DFT results

SiHCl3 on O-precovered Ru(0001) (quarter monolayer, hcp hollows, 2×2 periodicity) (coverage 0.99 per nm², reacted: split into SiCl2 (on O and Ru), H (on Ru) and Cl (on Ru), 1 Si-H and 1 Si-Cl bonds opened) was studied in vdW-DF2, where its shortest Si(adsorbate)-O(surface) bond length equals 1.63 Å.